Simulation summary

| compound | space group | system | functional | remark | substitution energy [eV] |
|---|---|---|---|---|---|
| L12 TaIr3 | Pm-3m, cubic | Sc replacing Ta, 1-in-8 replacement | r2SCAN+rVV10 | doubtful | -0.20 |